PBEsol ΔSCF on r2SCAN geometries run on cubic InP in No. 216, (N_P–P_In) defect complex, charge 0, atom: P with 3 P at 2.26 Å, part of the defect (remark: such values missed their lab check, which had only other elements; one k-point can split like atoms by about 0.3 eV) finished: core-level P 2p binding-energy shift (relative to the perfect crystal) = 1.59 eV
PBEsol ΔSCF on r2SCAN geometries run on zinc-blende GaP, point defect Zr_Ga, charge +1, atom: P with 3 Ga at 2.38 Å and 1 Zr at 2.51 Å, 2.5 Å from the defect (remark: such values missed their lab check, which had only other elements; one k-point can split like atoms by about 0.3 eV) finished: core-level P 2p binding-energy shift (relative to the perfect crystal) = 0.10 eV